First-principles data

* tBuNH2 adsorbed on amorphous SiO2 with 4.1 OH per nm², molecularly adsorbed at 0.69 per nm²: rev-vdW-DF2//r²SCAN+rVV10 (remark: the same calculation in r2SCAN+rVV10 missed its lab check; one small patch, and a learned potential made the glass; the surface is metastable, as it has a lower form; at best metastable, as a reacted form is lower in r2SCAN+rVV10) adsorption energy (negative if bound) -1.22 eV